Computed values

Calculations on the gas-phase protolysis NbH3Cp2 + HCl → NbH3CpCl + CpH with ωB97X-D3(BJ) yield a newly formed Nb–Cl bond distance in product 1 of 2.30 Å, a Nb–Cl Mayer bond order in the first product (new bond) of 1.00, a partial atomic charge (Hirshfeld) on Nb in product 1 of 0.51 e, a new H–C bond length in the second product of 1.11 Å and a Mayer bond index for the H-C bond formed in the second product of 0.92. With ωB97X-D3(BJ), we obtain for the saddle point for the gas-phase Nb(OH)3Cl2 + H2O → Nb(OH)4Cl + HCl protonolysis reaction (singlet channel, step 1 out of 2) a d(Nb–Cl) for the bond broken by the reaction of 3.28 Å, a Mayer bond order (MBO) of the Nb–Cl bond cleaved during the reaction of 0.30, a d(H–O) for the bond broken by the reaction of 1.01 Å, a Mayer bond order (MBO) of the H–O bond cleaved during the reaction of 0.81, a niobium–oxygen distance for the bond that the reaction forms of 2.23 Å and a Mayer bond index of the Nb-O bond that the reaction creates of 0.44.